Computed values

Calculations on GeTe (R3m) (polar rhombohedral structure, in biaxial tension in (10-10), equal strains in the plane, free along its normal) with r2SCAN (remark: not checked against measurements; in r2SCAN an instability sets in before the peak) yield a biaxial σ_ideal (true stress, first peak) of 3.80 GPa, a nominal equibiaxial strain at the stress maximum of 18 % and a σ_ideal/M_biaxial of 0.065.